{"compound": "hexagonal AlInO₃", "space_group": "P6₃/mmc", "system": "at a temperature of 300 K", "method": "r2SCAN meta-GGA", "cubic forces at classical thermal displacements percent of harmonic": 14, "four phonon percent of heat carrying phonons scattering": 3, "tunnelling percent of conductivity": 1}
{"compound": "LaBS3", "space_group": "Pna21", "system": "at 600 K", "method": "r2SCAN meta-GGA", "cubic forces at classical thermal displacements percent of harmonic": 23, "four phonon percent of heat carrying phonons scattering": 13, "tunnelling percent of conductivity": 27}